{"compound": "RbCsAg3AuSb2", "space_group": "Cm", "method": "DFT (PBEsol)", "average electron effective mass [m₀]": 0.31}
{"compound": "LuSc3C2F4", "space_group": "Cm", "method": "rVV10", "remark": "doubtful", "average electron effective mass [m₀]": 0.66}
{"compound": "CsKRb2Na4Te4", "space_group": "I4mm", "method": "r2SCAN+D4", "average electron effective mass [m₀]": 0.25}
{"compound": "TiZrSnS6", "space_group": "Cm", "method": "DFT-LDA", "average electron effective mass [m₀]": 0.77}
{"compound": "KNO2", "space_group": "C2", "method": "hybrid DFT (HSE06)", "remark": "doubtful", "average electron effective mass [m₀]": 3.56}
{"compound": "RbLiSO4", "space_group": "F-43m", "method": "DFT (r2SCAN)", "average electron effective mass [m₀]": 0.61}
{"compound": "BaPtSO6", "space_group": "P312", "method": "MS1", "average electron effective mass [m₀]": 2.01}
{"compound": "NaRhS2", "space_group": "R-3m", "method": "DFT (PBEsol)", "average electron effective mass [m₀]": 0.35}
{"compound": "GePtO4", "space_group": "I4_1md", "method": "DFT-LDA", "average electron effective mass [m₀]": 0.45}
{"compound": "GeSi11", "space_group": "P-4m2", "method": "GFN1-xTB (tight binding)", "remark": "doubtful", "average electron effective mass [m₀]": 0.37}
{"compound": "Al4P2AsSb", "space_group": "R3m", "method": "DFT-LDA", "remark": "doubtful: the gap is so narrow that the bands may be inverted", "average electron effective mass [m₀]": 0.33}
{"compound": "K4SSe", "space_group": "C2/m", "method": "r2SCAN+rVV10", "average electron effective mass [m₀]": 0.30}